Computed values

With r2SCAN meta-GGA, we obtain for intermetallic Ca3Ni2Sn3 [C2/m] a 3d-projected electron count per Ni site in the occupied bands of 9.0, an occupied Ni 3d band center relative to the Fermi level of -1.78 eV, a 5s-projected electron count per Sn site in the occupied bands of 1.7, an occupied Sn 5s band center relative to the Fermi level of -7.44 eV, a 5p-projected electron count per Sn site in the occupied bands of 3.5 and an occupied Sn 5p band center relative to the Fermi level of -2.41 eV.